HSE06+D3(BJ) run on In3GaSe4 (R3m), +3% biaxial strain in the (0001) plane finished: calculated band gap = 0.49 eV